Computed values

- ordered Hf0.5Zr0.5STe, free-standing 2D crystal: HSEsol work function φ 5.08 eV
- CdSnSeTe, sheet, -1% biaxial strain in its plane: DFT-LDA (remark: doubtful) work function φ 4.54 eV
- TaMoS2Se2, free-standing 2D crystal, +2% uniaxial strain along a shortest lattice vector: r2SCAN meta-GGA (remark: doubtful) work function φ 5.99 eV
- NbSnSe4, free-standing 2D crystal, +3% biaxial strain in its plane: DFT (PBEsol) work function φ 5.55 eV
- PdNb2Se6, free-standing 2D crystal: rev-vdW-DF2 work function φ 5.32 eV
- TaTiS2Se2, sheet: HSE06 hybrid DFT (remark: doubtful) work function φ 6.01 eV
- Ge2S3Te, sheet, +0.8% biaxial strain in its plane: WC work function φ 5.43 eV
- TaS2, free-standing 2D crystal, -2.4% uniaxial strain in its plane, at right angles to a shortest lattice vector: DFT-LDA work function φ 6.18 eV
- ordered NbS1.5Te0.5, free-standing 2D crystal, +0.8% uniaxial strain along a shortest lattice vector: DFT-LDA (remark: doubtful) work function φ 5.93 eV
- WReSeS3, free-standing 2D crystal, -1% uniaxial strain along a shortest lattice vector: DFT (PBEsol) (remark: doubtful) work function φ 4.22 eV
- TiSnTeS3, free-standing 2D crystal, on the lattice of ZrSnTeS3: DFT (PBEsol) (remark: doubtful) work function φ 5.81 eV
- LiC12, free-standing 2D crystal: WC work function φ 3.36 eV